DFT results

tetragonal InAuSc₂ [P4/mmm, #123], under 1 GPa by HSE06 hybrid DFT (remark: doubtful) -> mean magnitude of the group velocity on the Fermi surface 6.152 10⁵ m/s
tetragonal In₂CuAgAu₂ [P-4m2, #115] by r2SCAN meta-GGA -> atomic volume 21.0 Å3/atom
cubic In₂Co₆CN [Fm-3m, #225] by DFT (PBEsol) -> bulk modulus K 229 GPa
orthorhombic GaAl₂Mn₆V₃ [Immm, #71] by DFT (PBEsol) (remark: doubtful) -> magnetic moment per atom 0.49 μB/atom
trigonal Mo₃S₄Se₂ [P3m1, #156] by rVV10 -> formation energy from the elements -0.60 eV/atom
tetragonal MgNa₂SiSe₄ [I-42m, #121], lattice fixed to that of Na₂CdSiSe₄ by PBEsol+D4 -> static εr 12.6
orthorhombic AuGaO₃ [Cmmm, #65] by DFT (PBEsol) -> formation energy from the elements -1.01 eV/atom
MgCdPb2As4 [I-4] by DFT-LDA -> atomic volume 28.1 Å3/atom
monoclinic PbSn₂Si₅ [Cm, #8] by revM06 (remark: doubtful: it includes the strain energy of another functional's geometry) -> energy relative to the composition-weighted average of Sn₃Si₅ and Pb₃Si₅ in their Cm forms 2.248 meV/atom
hexagonal Pt₅W [P-62m, #189], uniaxial strain ε = +2% along [1-100] by EAM (force field) (remark: without LO-TO splitting) -> ω_max(Γ) 148 1/cm
MgAg2SiS4 [I-4] by HISS -> Debye characteristic temperature from elastic data 272.5 K
cubic rubidium magnesium chloride, (110) biaxial strain, ε∥ = +1%, ε⊥ = 0 by PET-OMAD-S+D3(BJ) (machine-learned potential) (remark: without LO-TO splitting) -> ω_max(Γ) 297 1/cm